## gold (space group Cmcm, orthorhombic)
HSE06 results
remark: doubtful
calculated band gap: 0.00 eV
expt.: Au (Fm-3m): band gap 0 eV (a metal, no gap)

## Sc4Sb2Se9 (space group Cm)
HSE06+D3(BJ) results
calculated band gap: 1.38 eV

## Sn₃TiS₇Se (space group R3m, rhombohedral), -1% axial strain in the [0001] direction
B1WC results
calculated band gap: 1.30 eV

## Sn₂GeTe₆ (space group P3̄m1, trigonal)
HSE06 results
calculated band gap: 0.00 eV

## Ga₅Cd₃Mg (space group Fmm2, orthorhombic), strained +2.4% in shear between [100] and [001]
r2SCAN results
calculated band gap: 0.00 eV

## SO3 (space group P21/c), +3% biaxial strain in the (001) plane
DD-RSH-CAM results
calculated band gap: 10.66 eV

## lithium aluminate (space group P6₃/mmc, hexagonal), 4 GPa
M05-2X results
calculated band gap: 8.77 eV

## dicopper tin trisulfide (space group P3̄m1, trigonal), lattice fixed to that of Cd₂SnS₃
HSE06 results
calculated band gap: 0.00 eV

## R-niobium pentoxide, (100)-plane biaxial strain: +1.5%
HSE06 results
calculated band gap: 3.94 eV
expt.: Nb2O5 (phase not stated): band gap 3.4 eV (n-type)

## NiSeS (space group P2₁3, cubic)
LDA results
calculated band gap: 0.00 eV

## Ge₂STe (space group I4̄2d, tetragonal)
r2SCAN results
calculated band gap: 0.00 eV

## Nb2MoRu (space group P4/mmm)
HSE12s results
calculated band gap: 0.00 eV

## Gd₂BaTe₃ (space group C2/m, monoclinic)
HISS results
calculated band gap: 0.00 eV

## RbIrSbO6 (space group P312), on the lattice of RbIrAsO6
OFR2 results
calculated band gap: 0.00 eV

## Y3Co7Au2 (space group R-3m)
r²SCAN+rVV10 results
calculated band gap: 0.00 eV

## MgAuSb (space group F-43m), +2% biaxial strain in the (001) plane, other dimensions held
HSE06 results
calculated band gap: 0.00 eV

## TiNi3 (space group I4/mmm)
optB88-vdW results
calculated band gap: 0.00 eV

## CuEuSH (space group P4/nmm, tetragonal)
Hartree-Fock results
calculated band gap: 9.37 eV

## H2Zn2O3 (space group P-3m1)
rev-vdW-DF2 results
calculated band gap: 1.58 eV

## ferric arsenate (space group I4₁/a, tetragonal), 6 GPa
HSE06 results
calculated band gap: 3.30 eV

## Sn₄Pd₄EuSr (space group P4mm, tetragonal)
PBEsol results
calculated band gap: 0.00 eV

## IrSbTe (space group P2₁/c, monoclinic)
r2SCAN results
remark: doubtful: the gap is so narrow that the bands may be crossed or inverted
calculated band gap: 0.08 eV

## Hg₃Cd₂S₂Se₃ (space group Cm, monoclinic), (100)-plane biaxial strain: -1.2%
B1WC results
calculated band gap: 0.49 eV

## CO2 (space group Pa-3)
LDA results
calculated band gap: 7.28 eV

## AlFe₂Hf (space group Fm3̄m, cubic), +2% [110] uniaxial strain, lateral dimensions fixed
HISS results
calculated band gap: 0.00 eV

## PtTiSe₂Te₂ (space group P3̄m1, trigonal)
HSE06 results
calculated band gap: 0.00 eV

## V₂Ti₂C₃ (space group R3m, rhombohedral), 12 GPa
HSE06 results
calculated band gap: 0.00 eV

## GeBi6Te10 (space group R-3m), -3.6% biaxial strain in the (0001) plane, other dimensions held
HSE06+D3(BJ) results
calculated band gap: 0.65 eV

## Hg₅Pt₃ (space group Cmmm, orthorhombic)
r²SCAN+rVV10 results
calculated band gap: 0.00 eV

## InAuCuPd (space group Pmmm, orthorhombic)
HSE06 results
calculated band gap: 0.00 eV

## WTiO₅ (space group Cm, monoclinic)
HSE06 results
calculated band gap: 2.22 eV

## VTiF₆ (space group I4/mmm, tetragonal), lattice fixed to that of ZrVF₆
PBEsol results
calculated band gap: 0.42 eV